cesium nickel tribromide(11-20) slab (P6$_3$/mmc), top layer Br, then CsNiBr
functional: r²SCAN+U+rVV10
outer atoms move out from slab middle (Br): -0.07 Å

antiperovskite Mn3PdN (Pm-3m), (111) surface, ending in Mn3Pd over N
functional: r2SCAN
work function: 4.46 eV

TaRhSr$_2$O$_6$ (I4/m), fluorine substitutional on oxygen, 8h position, fractional coordinates 0.22, 0.29, 0, optimal growth conditions for forming this defect
functional: r²SCAN with HSE06 band edges
remark: further charges may be stable
formation energy with Fermi level at valence band top (charge +1): -0.03 eV
formation energy with Fermi level at valence band top (charge 0): 2.22 eV

HgIn4As4Se (R3m), interstitial H
functional: r²SCAN+rVV10 with HSE06 band edges
transition level above valence band (+1/0): 0.30 eV
transition level below conduction band (+1/0): 0.00 eV

MgH$_4$C$_4$O$_6$(111) slab (C2/c), top layer half a plane of H, then O, from the bulk band edges
functional: r2SCAN
ionization potential: 7.54 eV

CoYSi$_2$(110) slab (Cmcm), top layer Y, then Si
functional: r2SCAN
tensile surface stress averaged over directions: 1.2 N/m

YNi2 (Fd-3m), (111) surface, ending in half a plane of Ni over Y
functional: r2SCAN
tensile surface stress averaged over directions: 3.2 N/m

IrMn$_3$Ge (P2$_1$3), dilute solid solution of gallium
functional: r2SCAN
remark: it replaces Ge
heat of solution at saturation: -0.08 eV
change of volume: 0.5 Å³ per solute atom